When a neutral Rh vacancy (11-fold site) in Rh3Ga4 (R-3m) (28-atom cell) is calculated with LDA, the density of states within about 0.4 eV of the Fermi level is 0.421 states/eV per atom.
When neutral Sc on the In site (site 2 of 2) in tetragonal Sc12TiIn3 (P4/mmm, #123) (cell size N_atoms = 32) is calculated with BEEF-vdW, the density of states within about 0.4 eV of the Fermi level is 1.499 states/eV per atom.
When a neutral O interstitial in Ca2Cu3AlGe4 (P-4m2) (30-atom cell, from the pure elements) is calculated with r²SCAN, the formation energy is -2.31 eV.
When monoclinic NiPdTi2 (Pm, #6) is calculated with GGA-PBEsol, the volume is 14.1 Å³/atom.